DFT results

When CaTlInBr4 [Cm] is calculated with r²SCAN+rVV10, the electron effective mass is 0.56 electron masses.